Task: estimate the optB86b-vdW result for a bilayer of BiTeBr (Te-Bi-Br from the bottom) on BiTeBr (Br-Bi-Te from the bottom) midway between AcB CaB and AcB AbC stacking (sites lettered from the bottom, anions in capitals) (remark: not checked against measurements; sensitive to the choice of valence shells).
Answer: energy relative to AcB CaB stacking 26.64 meV per unit cell and interlayer spacing between the facing atomic planes 3.283 Å